Calculated properties

With RPBE//r2SCAN+rVV10, we obtain for the reaction Hf(Me2amd)2* + H(Me2amd)(g) → Hf(Me2amd)3* + H* (on O) (Me2amd = N,N'-dimethylacetamidinate) at a top Hf atom (originally bonded to 6 O) on bare monoclinic HfO2(-111) (1.31 nm² cell) (remark: not checked against measurements; a state may be metastable; crowded by its periodic images; the last uptake includes an O atom's return to its site) a reaction energy of ligand uptake of 1.13 eV.
With r2SCAN+rVV10, we obtain for the band of the wag of H bonded to Ge and Si (mixed with the torsion of GeH2 bonded to Ge; one mode per cell) at the reacting site after the step Ge2H6(g) → Ge2H5* + H* (at neighbouring atoms of two dimers in one row (bare Si and bare Ge)) on clean (2 × 1) Si(001) surface (cell area 2.4 nm²) (remark: the product may have lower forms) a participation of the named motion in the band of 55 %.
With r2SCAN + T-matrix, we obtain for sodium replacing hafnium in monoclinic hafnium dioxide (P21/c) (net charge -3 e) (remark: not checked against measurements; the defect's scattering is probably a little low; a charged defect's resonance can depend on the cell's size; the host's anharmonic force constants fit less well than usual) a lowest resonant phonon-scattering frequency, sharp or broad, from the scattering phase shifts of 4.4 THz.
Calculations on gaseous Cu(acac)(py) (name: (acetylacetonato)(pyridine)copper) with binary-encounter-Bethe (BEB) theory on Hartree-Fock orbitals with an ωB97M-V threshold (remark: not checked against measurements; its ionization threshold is unsure) yield a Maxwellian EII rate coefficient at kT_e = 2 eV of 9.7e-16 m³/s, a Maxwellian EII rate coefficient at kT_e = 3 eV of 6e-15 m³/s, a Maxwellian EII rate coefficient at kT_e = 5 eV of 3.4e-14 m³/s and a Maxwellian EII rate coefficient at kT_e = 10 eV of 1.8e-13 m³/s.
With HSE06+D3(BJ), we obtain for interstitial H near the interface of amorphous HfO2 on monolayer WSe2 (0.3 Å into the monolayer WSe2 from interface 2, bonded to 1 O at charge +1, bonded to 1 Se at charge -1, Fermi level at the VBM of monolayer WSe2, against H2 molecules) (remark: one site in one model; includes a wider rearrangement of the stack; the defect moves or rebonds away from this site; its depth differs with its charge; not checked against measurements) a defect formation energy in charge state +1 of -1.75 eV.
With LAK on r2SCAN geometries, we obtain for a Zn atom (neighbours O at 1.92, 1.94, 1.98 and 2.21 Å; nearest metal Zn at 2.82 Å; 5.4 Å from the defect) at an O vacancy holding one H (charge 0; as H on metal; the missing O was bonded to 4 Zn; nearest metals Zn at 1.9 Å, Zn at 2.0 Å, Zn at 2.1 Å, Zn at 2.4 Å and Zn at 3.6 Å) in a-GaZnO (Ga:Zn = 1:5) (remark: not checked against measurements; a learned potential made the glass; the isotropic part lacks core polarization; this form is never the stable one in HSE06) an isotropic ⁶⁷Zn hyperfine coupling constant of 11.1 MHz, a smallest-magnitude ⁶⁷Zn A-tensor principal component of 10.3 MHz, an intermediate-magnitude principal value of the ⁶⁷Zn hyperfine tensor of 10.5 MHz and a principal ⁶⁷Zn HFCC (largest in magnitude) of 12.4 MHz.
With r2SCAN, we obtain for an O atom (bonded to 2 In and 1 Zn; 2.62 Å from the defect) at an O vacancy (charge 0; the missing O was bonded to 2 In, 1 Ga and 1 Zn; nearest metals In at 1.7 Å, Ga at 1.8 Å, In at 2.7 Å, Zn at 2.7 Å and Ga at 3.6 Å) in amorphous phase of In-Ga-Zn-O with 3:1:2 cation stoichiometry (remark: not checked against measurements; a learned potential made the glass; with the core hole its sign may differ) an initial-state O 1s core-level binding energy shift relative to the O average in the defect-free film of -0.49 eV and a ΔE_B(O 1s, initial state) with respect to the same site in the defect-free cell of -0.07 eV.
With r2SCAN on r2SCAN+rVV10 geometries, we obtain for a Cl atom (in Cl3Ga; bonded to Ga; accepting an H bond from O; one of 6 alike) of reacted Ga2Cl6 (split into 2 × Cl3Ga (on O)) on hydroxyl-covered (0001) face of alpha-Al2O3 bearing 15.3 bridged OH groups per square nanometre (areal coverage of 0.73 per square nanometer) (remark: other products may be lower) an atoms-in-molecules (AIM) charge on Cl in the ground state of -0.58 e, a final-state Bader charge of Cl, including the core-hole charge of 0.11 e, a change in adsorbate Bader electron population from the ground state to the core-hole state (overestimates electron transfer) of 0.14 and a full span of initial-state Cl 2p3/2 XPS shifts within the set of like atoms (highest − lowest) of 0.25 eV.
With ωB97X-D3(BJ), we obtain for the Zn(C2H5)(OH) + H2O → Zn(OH)2 + C2H6 protolysis transition state in the gas phase (on the S = 0 spin surface) a length of the Zn-C bond being cleaved of 2.16 Å, a Mayer bond order for the Zn-C bond being cleaved of 0.56, a length of the H-O bond being cleaved of 1.24 Å, a Mayer bond order for the H-O bond being cleaved of 0.43, a d(Zn–O) of the forming bond of 2.00 Å and a Zn–O Mayer bond order (forming bond) of 0.47.
Calculations on the band of the C-H stretch of CH3 bonded to N (one mode per cell) at the reacting site after the step O-H* + Hf(NMe2)4 → O-Hf(NMe2)3* + HNMe2 on 4H-SiC(0001) surface with each topmost Si atom terminated by one OH group (cell area 1.0 nm²) with r2SCAN+rVV10 (remark: not checked against measurements; an idealized termination; the product may have lower forms) yield an IR band intensity per simulation cell (electric field along the surface normal) of 1.2 km/mol.
Calculations on the band of the antisymmetric N-H stretch of weakly hydrogen-bonded NH2 bonded to Al (2 modes per cell) at the reacting site before the step N-H* + N-Hf(NH2)3* → (N)2Hf(NH2)2* + NH3 (earlier: HfCl4 binds at N-H and loses Cl as HCl, then NH3 replaces the grafted group's Cl with NH2, releasing HCl (three times)) on AlN(10-10) with all Al on-top sites singly occupied by NH2 and all N on-top sites by H (cell area 0.9 nm²) with r2SCAN+rVV10 (remark: rough for a hydrogen-bonded group) yield a Morse-corrected vibrational frequency of 3406 1/cm.
Calculations on a Si atom (bonded to 3 O at 1.61 to 1.65 Å and 1 Si at 2.43 Å; 1.3 Å from the defect's centre; 5.3 Å into the amorphous SiO2 from the other interface) at an O vacancy (charge 0; 5.2 Å into the amorphous SiO2 from the interface) in a stack of SiO2 on Si3N4 with PBEsol ΔSCF on HSE06 geometries (remark: atoms' shifts narrowly missed their lab check; one small model of the interface; the frozen core made Si's shifts 12% too large in test molecules; includes this model's interface dipole) yield a ΔE_B(Si 2p) referenced to the average line position inside the a-Si3N4 layer without the defect of 0.87 eV, an initial-state contribution to the Si 2p core-level shift relative to the mean line position inside defect-free amorphous Si3N4 of 0.29 eV and a final-state shift ΔE_FS(Si 2p) vs. the mean line inside a-Si3N4 without the defect of 0.58 eV.
Calculations on gaseous Al(GeH2F)F2 with ωB97X-D3(BJ) (remark: a species has a lower isomer) yield a dipole moment μ of 1.98 D.
With r2SCAN, we obtain for an O atom (bonded to 1 In, 1 Ga and 2 Zn; 3.08 Å from the defect) at an O vacancy (charge +2; the missing O was bonded to 1 In, 1 Ga and 1 Zn; nearest metals Zn at 1.9 Å, In at 2.2 Å, Zn at 2.5 Å, Ga at 3.1 Å and Zn at 3.4 Å) in amorphous InGaZnO4 (cooled at 270 K/ps) (remark: such values missed their lab check; a learned potential made the glass; includes a lasting rearrangement of the glass) a nuclear quadrupole coupling constant C_Q of ¹⁷O of -2.21 MHz and an electric-field-gradient (EFG) asymmetry η of 0.82.
Calculations on decomposition of adsorbed Ru(CO)4 to adsorbed Ru(CO)3 and adsorbed CO on Ru(0001) with 7.9 preadsorbed O atoms per nm² (surface cell area 1.02 nm²) with optB88-vdW//rev-vdW-DF2 (remark: the same calculation in rev-vdW-DF2 missed its lab check on clean surfaces' barriers; a ligand is bound by another atom than usual) yield an intrinsic activation energy of the surface step, from the adsorbed reactant of 0.15 eV.
Calculations on the reaction Hf(NH3)Cp2Cl2* → Hf(NH3)Cp2Cl* + Cl* on Hf/N-terminated HfN(100) with r2SCAN+rVV10//rev-vdW-DF2 (remark: this method puts whole depositions too far uphill) yield a reaction energy for separately adsorbed reactants and products of -0.55 eV.
With r2SCAN+rVV10 on rev-vdW-DF2 geometries, we obtain for an ordered monolayer of the phosphonic acid C4H11O3P (R-PO(OH)2 → RPO3H* + H*, R = butyl, H* on a surface anion) on bare MgO(100) (4.55 molecules per nm², 2 per cell) (remark: not checked against measurements; protons moved, so the layer isn't quite the equation's product; the molecules pull a cation off the surface, and may etch it) a reaction energy per molecule relative to the uncoated surface and gas-phase molecules (negative = favorable) of -3.10 eV.
With B2GP-PLYP-D3(BJ)//ωB97X-D3(BJ), we obtain for the gas-phase dissociative electron attachment e⁻ + PdMe2(PMe3) → PdMe2⁻ + PMe3 (remark: not checked against measurements) a 0 K thermochemical limit for the reaction of 0.89 eV.
With r2SCAN on HSE06 geometries, we obtain for lithium replacing gallium complexed with titanium replacing gallium in β-gallia (C2/m) (charge 0, spin 1/2, on the Ga site with 4 O at a mean 1.84 Å and the Ga site with 6 O at a mean 2.00 Å, about C1 symmetry, nucleus: Ti with 6 O at 1.75 to 2.21 Å, part of the defect, 4.52 Å from the atom with the most spin) (remark: transition-metal guests' couplings missed their lab check; in a test radical the isotropic part was over 25% off the all-electron value) an A_iso(⁴⁷Ti) of -0.16 MHz and a dipolar hyperfine constant T for ⁴⁷Ti (A∥ = a_iso + 2T) of -0.05 MHz.
Calculations on the reaction in water of the OH⁻ anion with the silicon nitride model compound Si(OH)3-NH2 to break the Si–N bond (associative attack at 1 molar etchant, with 2 more water molecules included explicitly) with ωB97M-V/SMD//B3LYP-D4 (remark: this method missed its lab check; the change with temperature is unreliable; ωB97M-V's Si-N barriers are far below those from measured etch rates) yield a free energy of activation ΔG_act (80 °C, max. rise from reactants or any prior minimum) of 49.0 kJ mol⁻¹ and a common logarithm of the transition-state theory (TST) rate per bond per second in 1 molar etchant at 80 °C of 5.6.
Calculations on Sb on Ga's site at the I2 stacking fault on (0001) in GaN (P63mc) (charge 0) with HSE06 on r2SCAN geometries (remark: not checked against measurements; a lower structure may be missing) yield an E_seg at the site nearest the fault plane, negative for binding of -0.141 eV and a segregation energy to the near-fault site favored by r2SCAN, though not by this method, with negative values indicating binding of -0.095 eV.
Calculations on the reaction MoCp(CO)2(NO)* → Mo(CO)2(NO)* + (Cp)* on Mo(110) precovered with 6.8 O per nm² (surface cell area 1.75 nm²) with rev-vdW-DF2 (remark: DFT didn't follow the whole path; the saddle is mainly another motion than the bond's breaking) yield a r(Mo···C) of the scissile bond in the transition structure of 2.35 Å, a ν_imag of the transition state (magnitude, slab frozen) of 70 1/cm, a q_Bader(ads) at the TS of -2.72 e and a ZPE correction to the forward barrier of -0.15 eV.
With r2SCAN+rVV10, we obtain for the reaction Si-N + HBr → Si-Br + H-N of one molecule with one Si-N bond in non-crystalline SiOCN with 11 atom % H (represented by Si40O40N18C10H14) (at one 1.69 Å bond picked for a low transition state, with the attacked Si bonded to 2 O and 2 N, and the leaving N to 1 H and 2 Si at angles of 117° and 135° to the bond, at the transition state) (remark: the glass is a bond-switching model; the highest of 2 saddles; the attacked bond doesn't fully break) an imaginary vibrational frequency with the remaining glass atoms frozen of 72 1/cm, a distance of the departing nitrogen atom from the attacked silicon atom of 1.86 Å, a d(Si–Br) between the attacked atom and the Br from the molecule of 2.83 Å, a Br(molecule)–H(transferred) distance of 3.63 Å and an interatomic distance between the departing N and the migrating H of 1.03 Å.
With rev-vdW-DF2, we obtain for RuF5* → RuF4* + F* over Al-terminated RuAl(100) in the presence of 2.8 CH3CH(CH2)CH3 per nm² (surface cell area 1.07 nm²) (remark: this method missed its lab check on clean surfaces' barriers; it may split as it lands) an intrinsic activation energy of the surface step, from the adsorbed reactant of 0.69 eV.
Calculations on the surface step BHOC(CF3)(CHC(CF3)(O))* → BOC(CF3)(CHC(CF3)(O))* + H* on the Rh(100) surface with harmonic transition-state theory on RPBE//rev-vdW-DF2 yield a log10 of the forward rate constant in s⁻¹ at 200 °C of 10.4, a log10 of the forward rate constant in s⁻¹ at 300 °C of 10.9, a log10 of the forward rate constant in s⁻¹ at 400 °C of 11.2 and a log10 of the site-normalized backward rate constant in s⁻¹ at unit coverages, 300 °C of 3.7.
Calculations on the reaction TiI4* + Si* → TiI3* + SiI* on Si/Ti-terminated C54-TiSi2(131) (axes a < b < c) with harmonic transition-state theory on rev-vdW-DF2 (remark: this method missed its lab check on barriers; a lower path, on which other bonds change too, may exist) yield a log10 of the forward rate constant in site⁻¹ s⁻¹ at 200 °C and unit coverages of -3.6, a log10 of the forward rate constant in site⁻¹ s⁻¹ at 300 °C and unit coverages of -0.8, a log10 of the forward rate constant in site⁻¹ s⁻¹ at 400 °C and unit coverages of 1.2 and a log10 of the site-normalized backward rate constant in s⁻¹ at unit coverages, 300 °C of -1.6.
With HSE06-D3(BJ)//r2SCAN+rVV10, we obtain for the reaction H* + H* → H2(g) (recombinative desorption) at two bonded surface atoms (Ga-H and N-H) on otherwise clean GaN(10-10) having one scandium atom in the nearest like top site not bonded to the site (1.32 nm² surface cell) (remark: not checked against measurements) a reaction energy including product desorption of 2.06 eV, an energy change of reaction up to the adsorbed products of 1.77 eV and an E_des (product) of 0.29 eV.
Calculations on a surface O atom (bonded to O and 4 La; 2.2 Å below the adsorbate-free surface's top heavy atom) beside reacted F2 (split into 2 × F (on La)) on clean hexagonal La2O3(0001) (areal coverage of 0.83 per square nanometer) with HSE06 ΔSCF on r2SCAN+rVV10 geometries (remark: its lab check passed, but had no case like this; other products may be lower; a little less sure, as it converged slowly) yield an E_B(O 1s) (adsorbate-free surface E_vac = 0, calibrated to one experimental line) of 536.25 eV.
With PBEsol ΔSCF on r2SCAN+rVV10 geometries, we obtain for a surface Zn atom (bonded to 3 O, and to O of the adsorbate; level with the adsorbate-free surface's top heavy atom) beside intact adsorbed MeOH on bare w-ZnO(10-10) (areal coverage of 0.75 per square nanometer) a Zn 2p3/2 binding energy shift relative to the substrate peak of 0.20 eV.
Calculations on a Zn atom (neighbours O at 1.92, 1.93, 1.93 and 2.25 Å; nearest metal In at 3.23 Å; 2.86 Å from the defect) at interstitial H (charge +1; as a hydroxyl; nearest metals In at 2.5 Å, In at 2.6 Å, Zn at 2.7 Å, In at 2.8 Å and Zn at 2.9 Å) in amorphous In-Zn oxide (In:Zn = 2:1) with HSE06 ΔSCF on r2SCAN geometries (remark: not checked against measurements; a learned potential made the glass; without the cell's charged background, about 0.2 eV higher per unit of positive charge) yield a Zn 2p core-level shift (CLS) from the mean Zn binding energy in the pristine film of 0.16 eV.
Calculations on the Si impurity on the (111) surface of iridium (Fm-3m) ((332) vicinal, no reconstruction, step B (close-packed, triangular microfacet), 12.5 Å terraces, 1 Si/8.1 Å of step, vs. first-layer Si_Ir at mid-terrace) with PBEsol (remark: not checked against measurements) yield an E_site (solute replacing Ir at the step edge) of -0.86 eV, a site energy E_site as an adatom attached to the step edge (bulk reference for the extra host Ir atom) of -0.75 eV and a site energy as a terrace adatom (extra Ir atom referenced to the bulk) of -0.04 eV.
Calculations on niobium replacing germanium in rutile germanium oxide (P42/mnm) (most stable geometry for each charge state) with DD-r2SCAN (remark: not checked against measurements) yield an Ω_rel at q = 0 of 8.2 Å3.